Calculated properties

compound	space group	method	formation enthalpy [eV atom⁻¹]
InGaAlSb3	#9	DFT-HSE06	-0.25